DFT results

| compound | system | method | remark | result |
|---|---|---|---|---|
| gas-phase reaction cyclo[C(CH3)CH2CH2CH2CH] → cyclo[C(CH3)CHCH2CHCH] + H2 | - | ωB97M-V//PBE0-D3(BJ) | this method missed its lab check on main-group barriers | activation enthalpy at 298 K (one step) 248.5 kJ/mol |
| gas-phase reaction SbH2(OEt) → SbH2(OH) + C2H4 | - | r2SCAN-D4//PBE0-D3(BJ) | not checked against measurements | activation enthalpy at 298 K (one step) 235.5 kJ/mol |
| gas-phase reaction Ru(C2H5)Cp(CO) + SiF(OH)(OSiH3)2 → RuH(OSiF(OSiH3)2)(C2H5)Cp(CO) | second reactant: a molecular model of a silanol beside a fluoride; surface modeled: silica | ωB97M-V//ωB97X-D3(BJ) | not checked against measurements | activation enthalpy at 298 K (from separated reactants, singlet path) 64.6 kJ/mol |
| bimolecular oxidative-addition reaction between Ir(CH₂CHCH₂)(CO)₃(g) and HCl(g) producing IrH(CH₂CHCH₂)Cl(CO)₃(g) | - | r2SCAN-D4//ωB97X-D3(BJ) | the same calculation in ωB97M-V missed its lab check on activation energies | activation enthalpy at 298 K (from separated reactants, singlet path) 85.4 kJ/mol |
| gas-phase reaction Ti(OEt)4 + NH3 → Ti(NH2)(OEt)3 + EtOH | - | ωB97M-V//PBE0-D3(BJ) | not checked against measurements; the saddle lies below the separated products; the barrier from the reactants' complex may be much higher | activation enthalpy at 298 K (one step, from separated reactants) 52.7 kJ/mol; Gibbs energy of activation at 298 K and 1 bar (one step, from separated reactants) 102 kJ/mol; Gibbs energy of activation at 500 K and 1 bar (one step, from separated reactants) 134 kJ/mol; Gibbs energy of activation at 700 K and 1 bar (one step, from separated reactants) 164 kJ/mol |
| gas-phase reaction SiCl3(NHiPr) → SiHCl3 + HN=CMe2 | - | CCSD(T)//PBE0-D3(BJ) | not checked against measurements | activation enthalpy at 298 K (one step) 289.5 kJ/mol |
| gas-phase reaction BiH2Me → BiH + CH4 | - | r2SCAN-D4//PBE0-D3(BJ) | not checked against measurements; the products need a change of spin | activation enthalpy at 298 K (one step) 144.7 kJ/mol |
| the gas-phase reaction TiCp2Me2 + HF → TiCpMe2F + CpH | - | CCSD(T)//PBE0-D3(BJ) | not checked against measurements; the barrier from the reactants' complex may be much higher | activation enthalpy at 298 K (one step, from separated reactants) 85.8 kJ/mol |
| gas-phase reaction Ir(EtCp)(chd) + H2 → IrH(chd) + EtCpH | chd: 1,3-cyclohexadiene | ωB97M(2)//PBE0-D3(BJ) | not checked against measurements; the saddle lies below the separated products; oxidative addition wasn't searched | activation enthalpy at 298 K (one step, from separated reactants) 166.8 kJ/mol |
| exchange reaction MoCl₄(g) + SiH₂Cl₂(g) → MoHCl₃(g) + SiHCl₃(g) | - | CCSD(T)//ωB97X-D3(BJ) (ωB97X-V for some structures) | not checked against measurements; its basis overbinds saddles with such heavy atoms, so the barrier is probably too low | activation enthalpy at 298 K (from separated reactants, triplet path) 85.7 kJ/mol |
| gas-phase reaction Hf(CH3)2Cp2 + SiCl(OSiH3)3 → Hf(CH3)Cp2Cl + Si(CH3)(OSiH3)3 | second reactant: a molecular model of a chloride; surface modeled: silica | PBE0-D3(BJ)//ωB97X-D3(BJ) | not checked against measurements; part of the path wasn't followed, so the barrier may be higher | activation enthalpy at 298 K (from separated reactants, singlet path) 96.8 kJ/mol |
| the gas-phase protolysis Si(CH3)4 + HCl → SiCl(CH3)3 + CH4 | - | PBE0-D3(BJ)//ωB97X-D3(BJ) | the same calculation in ωB97M-V missed its lab check on activation energies | activation enthalpy at 298 K (from separated reactants, singlet path) 137.8 kJ/mol |
| the gas-phase reaction AlMe2(OiPr) + HF → AlMe2F + iPrOH | - | ωB97M-V//PBE0-D3(BJ) in PySCF | not checked against measurements; the reactants first form a complex; the barrier from the reactants' complex may be much higher | activation enthalpy at 298 K (one step, from separated reactants) -40.7 kJ/mol |
| the gas-phase abstraction Ni(dmap)2 + H → Ni(CH3N(CH3)CH2C(CH3)O)(dmap) + H2 | dmap: 1-dimethylamino-2-propoxide | PW6B95-D3(BJ)//ωB97X-D3(BJ) | the same calculation in ωB97M-V missed its lab check on activation energies | activation enthalpy at 298 K (from separated reactants, doublet path) -7.1 kJ/mol |
| gas-phase reaction ZrCp2Me2 + H2O → ZrCpMe2(OH) + CpH | - | ωB97M(2)//PBE0-D3(BJ) | not checked against measurements; the barrier from the reactants' complex may be much higher | activation enthalpy at 298 K (one step, from separated reactants) 107.7 kJ/mol |
| the gas-phase oxidative addition Ir(acac)(CO)2 + NH3 → IrH(acac)(NH2)(CO)2 | acac: acetylacetonate | PW6B95-D3(BJ)//ωB97X-D3(BJ) | the same calculation in ωB97M-V missed its lab check on activation energies | activation enthalpy at 298 K (from separated reactants, singlet path) 169.3 kJ/mol |
| the gas-phase reaction Sb(NiPr2)3 → SbH(NiPr2)2 + iPrN=CMe2 | - | PBE0-D3(BJ) | not checked against measurements | activation enthalpy at 298 K (one step) 211.6 kJ/mol; activation entropy at 298 K and 1 bar (one step) 5 J/(mol K) |
| gas-phase formation of Al(SiH₃)(CH₃)₂ and CH₄ from Al(CH₃)₃ and SiH₄ by silylation | - | PBE0-D3(BJ)//ωB97X-D3(BJ) | not checked against measurements | activation enthalpy at 298 K (from separated reactants, singlet path) 102.7 kJ/mol |
| the gas-phase protolysis Ni(CH2CHCH2)Cp + HI → NiCpI + CH3CHCH2 | - | PBE0-D3(BJ)//ωB97X-D3(BJ) | the same calculation in ωB97M-V missed its lab check on activation energies | activation enthalpy at 298 K (from separated reactants, singlet path) 32.0 kJ/mol |
| the gas-phase reaction Al(tBu)3 + H2O → Al(tBu)2(OH) + isobutane | - | PBE0-D3(BJ) | not checked against measurements; the reactants first form a complex; the barrier from the reactants' complex may be much higher | activation enthalpy at 298 K (one step, from separated reactants) -26.1 kJ/mol; activation entropy at 298 K and 1 bar (one step, from separated reactants) -161 J/(mol K) |
| gas-phase abstraction Cu(iPr-amd) + CH3 → Cu(CH3CH(CH2)NC(CH3)NCH(CH3)CH3) + CH4 | iPr-amd: N,N'-diisopropylacetamidinate | r2SCAN-D4//ωB97X-D3(BJ) | the same calculation in ωB97M-V missed its lab check on activation energies | activation enthalpy at 298 K (from separated reactants, doublet path) -13.8 kJ/mol |
| gas-phase reaction Si(OMe)4 + HF → SiF(OMe)3 + MeOH | - | r2SCAN-D4//PBE0-D3(BJ) | not checked against measurements; the barrier from the reactants' complex may be much higher | activation enthalpy at 298 K (one step, from separated reactants) 41.5 kJ/mol |
| the gas-phase abstraction InCl3 + CH3 → InCl2 + CH3Cl | - | PW6B95-D3(BJ)//ωB97X-D3(BJ) | the same calculation in ωB97M-V missed its lab check on activation energies | activation enthalpy at 298 K (from separated reactants, doublet path) 36.6 kJ/mol |
| gas-phase formation of SiH₃SiHI₂ and H₂ from SiH₂I₂ and SiH₄ by silylation | - | ωB97M-V//ωB97X-D3(BJ) | not checked against measurements | activation enthalpy at 298 K (from separated reactants, singlet path) 272.8 kJ/mol |